First-principles data

According to DFT (PBEsol), Cd2YBiO4Br2 (Pm, #6) (remark: doubtful) has a mean electron mass of 1.07 electron masses.

According to revPBE, rhombohedral BiAlO3 (R3c, #161) has a mean electron mass of 0.42 electron masses.

At the r2SCAN+rVV10 level, GeBi2S2Te2 (R3m, #160) shows a mean electron mass of 0.22 electron masses.

At the DFT (PBEsol) level, Ga3Al2AsSb4 (Imm2, #44) (remark: doubtful: the gap is so narrow that the bands may be inverted) shows a mean electron mass of 0.03 electron masses.

At the r2SCAN meta-GGA level, Mg3Al2Si3N8 (Pm, #6) shows a mean electron mass of 0.38 electron masses.

According to DFT-LDA, Ge2Se3S (P1) has a mean electron mass of 1.12 electron masses.

According to optB88-vdW, HfPtS2Se2 (Pm, #6) (remark: doubtful) has a mean electron mass of 0.53 electron masses.

At the r2SCAN meta-GGA level, Pb6S5Se (C2/m, #12) (remark: doubtful) shows a mean electron mass of 0.16 electron masses.

According to PBE+D3(BJ), a 2D sheet of Ga2Te2ClI (P2/m, #10) (3 ML) has a mean electron mass of 0.31 electron masses.

At the r2SCAN meta-GGA level, InAlO3 (R32, #155) shows a mean electron mass of 0.28 electron masses.

At the rVV10 level, SnPbGe2Se4 (Pm) shows a mean electron mass of 0.26 electron masses.

According to DFT (PBEsol), Cd2BiSbGa2S8 (C2, #5) (remark: doubtful) has a mean electron mass of 0.49 electron masses.